First-principles data

r2SCAN on HSE06 geometries gives Y at an interstitial site (Y_i) in diamond cubic silicon in Fd-3m (charge +1, spin 1, about C3v symmetry, nucleus: Si with 4 Si at 2.31 to 2.55 Å and 1 Y at 2.57 Å, 2.57 Å from the atom with the most spin, mean of 3 alike) (remark: the ground state is unsure) a net spin within the atom's Voronoi cell of 0.043 electrons.